Computed values

Calculations on spinel FeCr2S4 [Fd-3m] (at 2 GPa) with DFT (PBE) yield a lattice constant a of 9.822 Å, a density of 4.039 g/cm³, a mean distance to the nearest neighbour of 2.293 Å, a shortest distance from S to its first shell of neighbours of 2.257 Å, a longest distance from S to its first shell of neighbours of 2.382 Å and a change in volume of -2.237 %. As measured, FeCr2S4 (daubreeite, spinel type, Fd-3m) at ambient pressure has a = 9.966 Å (298 K, X-ray diffraction) and a density of 3.866 g/cm³ (298 K, X-ray diffraction).

With RPBE, we obtain for RuNi2Sn [Fm-3m] a density of states within about 0.2 eV of the Fermi level of 1.426 states/eV per atom and a mean Fermi velocity of 1.478 10⁵ m/s.

Calculations on a two-dimensional (2D) nanosheet of Zr2SnHfTe8 with DFT (PBEsol) (remark: doubtful) yield a density of states within about 0.2 eV of the Fermi level of 0.303 states/eV per atom.

With SevenNet-0 (machine-learned potential), we obtain for Hf8C5 [R-3m, rhombohedral] (+2% biaxial strain in the (0001) plane) an energy relative to the unstrained cell of 11.22 meV/atom and a mean in-plane stress, positive in tension of 5.743 GPa.